CsKIn2O2 (#8) by HSE => ΔH_f -1.05 eV/atom
HfSi2GeO8 (Cmm2) by DFT-LDA (remark: doubtful: it includes the strain energy of another functional's geometry) => ΔH_f -2.97 eV/atom
Hg3S2Te (#186) by PBEsol+D3(BJ) => ΔH_f -0.17 eV/atom
La2SeSO6Cl2 (#6) by MACE-MPA-0+D3(BJ) (machine-learned potential) => ΔH_f -2.34 eV/atom
HfZrGe2As2 (#99) by optPBE-vdW => ΔH_f -0.67 eV/atom
Ga3AlBAs5 (#160) by HSE (remark: doubtful: it includes the strain energy of another functional's geometry) => ΔH_f -0.28 eV/atom
In2Ga5N6Sb (#160) by PET-OMAD-S (machine-learned potential) => ΔH_f -0.25 eV/atom
MgSc3N (#221) by WC (remark: doubtful: it includes the strain energy of another functional's geometry) => ΔH_f -0.98 eV/atom
ZnPd2In (Fm-3m) by GGA-PBEsol => ΔH_f -0.53 eV/atom
CaPtAl3 (#107) by GGA-PBEsol => ΔH_f -0.67 eV/atom
SnPb2Se3 (#164) by r²SCAN => ΔH_f -0.59 eV/atom
PtZnAg2 (P4mm) by MS0 => ΔH_f -0.18 eV/atom
Ba2SrIn2As3P (Cm) by PET-MAD-S 1.6 (machine-learned potential) => ΔH_f -1.05 eV/atom
Pt4Mg3In5 (P-43m) by DFT-LDA => ΔH_f -0.58 eV/atom
NbTa4 (#139) by HSE (remark: doubtful: it includes the strain energy of another functional's geometry) => ΔH_f 0.00 eV/atom
MgHgBeS3 (#44) by GGA-PBEsol => ΔH_f -0.83 eV/atom